First-principles data

At the rev-vdW-DF2//r2SCAN+rVV10 level, the etch step (*AsF)(*F)2InF → the surface without it + InF3(g) (InF3 leaving; once the site has reacted with 3 F2) on bare InAs(110) surface (1.57 nm² cell) (remark: not checked against measurements; it's only for a move to another site; the saddle covers only part of the step; the saddle may be that of another motion) shows an activation barrier of 0.26 eV, an ETS − E_products(ads) of 0.26 eV and a maximum energy climb along the path through desorption, from any state to a later one of 1.78 eV.